DFT results

Crystal	System	Method	Remark	C 1s XPS chemical shift vs. C bonded to 3 H and one N in gas-phase BDMADMS [eV]	Initial-state component of the C 1s chemical shift with respect to C with one N and 3 H neighbours in bis(dimethylamino)dimethylsilane vapour [eV]	Final-state (FS) component of the C 1s core-electron binding energy shift from C coordinated by 3 H and one N in gas-phase bis(dimethylamino)dimethylsilane (BDMADMS) [eV]
α-cristobalite SiO$_{2}$(101) surface with 4.9 single silanol groups per nm²	C atom (in C4H11NSi; bonded to 3 H and N) of the adsorbed product of the step O-SiMe2(NMe2)* + H → O-SiMe2(NMeCH2)* + H2 (earlier: SiMe2(NMe2)2 binds at O-H and loses NMe2 as HNMe2), θ = 0.61 nm⁻²	r2SCAN ΔSCF on r2SCAN+rVV10 geometries	not checked against measurements; the product may have lower forms	0.25	0.84	-0.59